Compound & Space group & System & Method & Remark & Formation energy [eV] \\
\hline
NaHCN2 & Pbcm & neutral N-on-C antisite (NC), relative to the pure elements, supercell of 40 atoms & BLYP & doubtful: it includes the strain energy of another functional's geometry & 2.91 \\
RhPd3 & Pm-3m & neutral Pd-on-Rh antisite (PdRh), 32-atom host supercell, Pd-rich regime & DFT (PBEsol) & - & 0.01 \\
Nb4Pt & Fmmm & neutral Nb-on-Pt antisite (NbPt), 35-atom host supercell, Nb-rich regime & rev-vdW-DF2 & doubtful: it includes the strain energy of another functional's geometry & -0.05 \\
Pt2NiCuAl2 & R3m & neutral vacant Al site (VAl) (site 1 of 2), relative to the pure elements, supercell of 24 atoms & r2SCAN+SOC & doubtful: it includes the strain energy of another functional's geometry & 3.06 \\
Sc4IrPt2Zn & R-3m & neutral vacant Zn site (VZn), relative to the pure elements, supercell of 32 atoms & r2SCAN meta-GGA & - & 0.40 \\
CaZnGe & P63/mmc & neutral Ca vacancy, 24-atom cell, from the pure elements & r2SCAN meta-GGA & - & 3.49 \\
ordered Cs0.5Rb0.5C & Pnma & neutral vacant Cs site (VCs), relative to the pure elements, supercell of 32 atoms & MACE-MPA-0+D3(BJ) (machine-learned potential) & - & 1.44 \\
Ir2CuAl4 & R-3m & neutral vacant Al site (VAl) (10-fold site), relative to the pure elements, supercell of 49 atoms & PET-OMat-S (machine-learned potential) & - & 1.98 \\